DFT-r2SCAN predicts that Na₅O₂(OH) (space group #36) has an ion-clamped dielectric constant of 2.62.
DD-r2SCANH with spin-orbit coupling predicts that Mg₃Se₂S (space group #164) has a calculated bandgap energy of 3.4 eV.
DFT-r2SCAN gives NaZn6TlGe8As16 (space group P1) a shear modulus of 34 GPa and a modulus of elasticity of 87 GPa.
RPBE predicts that the CoIrGe₂ (001) surface (space group #31) (remark: relaxed again to an a axis 7% longer than its try's) has an E_ad of H using RPBE of -0.59 eV, an E_ad of S using RPBE of -1.08 eV and a ΔE_H* − ΔE_S* (RPBE) of 0.48 eV.
DFT-r2SCAN gives the (0001) surface of La3Lu3MoSn2 (space group P-62m) a surface formation energy of 1.1 J m⁻².
r2SCAN+rVV10 gives nitronium nitrate (N2O5) (space group P63/mmc) an enthalpy of formation of -0.2 eV atom⁻¹. Experimentally, it has a formation enthalpy of -42 kJ/mol (solid, 298 K).
DFT-r2SCAN gives cubic rhodium silicide (space group #198) a density of 8.48 g/cm³, a formation energy with respect to competing phases of 39 meV atom⁻¹, a cohesive energy (E_coh) of 5.86 eV atom⁻¹ and a total DOS at the Fermi energy of 0.12 per eV per atom. In experiments on RhSi (P213), the density is 8.51 g/cm³ (cubic).
DFT-r2SCAN gives the Cu₂NiAl (012) surface (space group #51) (spin polarization neglected) an electron work function of 4.6 eV.
DFT-HSE06 predicts that Ag₂HgSI₂ (space group #36) has a calculated minimum direct band gap of 2.44 eV.
DFT-r2SCAN gives ScFeP (space group #189) an enthalpy of formation of -1.0 eV atom⁻¹.
DFT-r2SCAN gives PbGd₁₅O₂₄ (space group #1) an enthalpy of formation of -3.5 eV atom⁻¹.
DFT-r2SCAN gives the (20-25) surface of Mg2Ni3Pt (space group R-3m) a surface formation energy of 1.8 J m⁻².
DFT-r2SCAN gives the (102) surface of V2WRe4Al (space group I4/mmm) an electron work function of 4.3 eV.
DFT-r2SCAN predicts that Zn₂PdO₄ (space group #91) has a density of 6.52 g/cm³, a formation energy with respect to competing phases of -32 meV atom⁻¹ and a cohesive energy (E_coh) of 3.79 eV atom⁻¹.
DFT-r2SCAN gives TmPt3 (space group Pm-3m) a density of 18.77 g/cm³, a formation energy with respect to competing phases of -144 meV atom⁻¹ and a total DOS at the Fermi energy of 0.72 per eV per atom.
DFT-r2SCAN gives Ca₅Pd₂ (space group #15) an atomic volume of 30 Å³ per atom.